At the rev-vdW-DF2 level, CoNbSe4 in P-6m2 shows a lattice parameter a of 3.432 Å, a unit cell dimension c of 11.54 Å, a mass density of 6.598 g/cm^3, a mean nearest-neighbour distance of 2.497 Å, a shortest Co nearest-neighbour distance of 2.392 Å and a maximum distance from Co to its first-shell neighbors of 2.392 Å.
According to DFT (PBEsol), Te in C2/m has a lattice parameter a of 7.544 Å, a lattice parameter b of 4.356 Å, a unit cell dimension c of 5.671 Å, a mass density of 6.821 g/cm^3, a mean nearest-neighbour distance of 3.122 Å and a β (conventional cell) of 90.01 °. In experiments on Te (hexagonal chains, P3121), the density is 6.25 g/cm³ (298 K).
At the DFT (PBEsol) level, α-gallium mononitride (under uniaxial strain of +2.4% in the [11̄00] direction) shows a lattice parameter a of 3.233 Å, a unit cell dimension c of 5.163 Å, a mass density of 6.045 g/cm^3, a mean nearest-neighbour distance of 1.952 Å, a shortest Ga nearest-neighbour distance of 1.952 Å and a maximum distance from Ga to its first-shell neighbors of 1.963 Å. Experimentally, unstrained GaN (hexagonal, P63mc) has a = 3.19, c = 5.177 Å (polycrystal, powder X-ray diffraction) and a density of 6.1 g/cm³ (293 K).
At the PBE+U level, GdPd₉Ga₂ in I4₁/amd shows a lattice parameter a of 10.90 Å and a unit cell dimension c of 6.774 Å.
At the DFT (PBEsol) level, CaB₂SnO₆ in R3̄ shows a lattice parameter a of 4.877 Å, a unit cell dimension c of 16.06 Å, a mass density of 4.163 g/cm^3, a mean nearest-neighbour distance of 1.549 Å, a shortest O nearest-neighbour distance of 1.383 Å and a maximum distance from O to its first-shell neighbors of 1.383 Å. Experiment gives CaB2SnO6 (R-3) a = 4.857, c = 16.066 Å (nordenskioldine, dolomite type) and a density of 4.2 g/cm³ (nordenskioldine, dolomite type, measured specific gravity).
At the DFT (PBE) level, NaLi₂CuTiSe₄ in P4̄2m ((001) plane strained biaxially by -1%) shows a lattice parameter a of 6.228 Å, a unit cell dimension c of 5.780 Å, a mass density of 3.438 g/cm^3, a mean nearest-neighbour distance of 2.504 Å, a shortest Li nearest-neighbour distance of 2.608 Å and a maximum distance from Li to its first-shell neighbors of 2.608 Å.
According to DFT (r2SCAN), TiSi₂O₆ in C2 (under uniaxial strain of +2% in the [010] direction) has a lattice parameter a of 9.296 Å, a lattice parameter b of 5.011 Å, a unit cell dimension c of 5.647 Å, a mass density of 2.525 g/cm^3, a mean nearest-neighbour distance of 1.641 Å and a shortest Ti nearest-neighbour distance of 1.808 Å.
At the DFT (PBE) level, SrAl2HfO6 in Imm2 (+1.6% biaxial strain in the (001) plane) shows a lattice parameter a of 5.463 Å, a lattice parameter b of 7.629 Å, a unit cell dimension c of 5.205 Å, a mass density of 6.370 g/cm^3, a mean nearest-neighbour distance of 1.977 Å and a shortest Sr nearest-neighbour distance of 2.321 Å.